Computed values

At the DFT (PBEsol) level, tetragonal Al2 Co4 Ta1 W1 (space group No. 123) shows a density of states N(E) averaged over approximately E$_F$ ± 0.2 eV of 0.781 states/eV per atom, a largest on-site spin moment of 0.935 μB and a local orbital moment on the most magnetic species of 0.061 μB.
At the DFT (PBEsol) level, monoclinic Ag3 In5 (space group No. 8) (remark: doubtful) shows a density of states N(E) averaged over approximately E$_F$ ± 0.2 eV of 0.295 states/eV per atom.
According to M06-SX, tetragonal Au2 Cd2 Sc1 Y1 (space group No. 123) (+3% equibiaxial strain in (110)) has a density of states N(E) averaged over approximately E$_F$ ± 0.2 eV of 0.278 states/eV per atom.
At the DFT (r2SCAN) level, cubic Ni1 Ta3 (space group No. 223) (remark: doubtful: the average over energy may be far from the value at the Fermi level itself, and can even change the other way) shows a density of states N(E) averaged over approximately E$_F$ ± 0.2 eV of 0.912 states/eV per atom.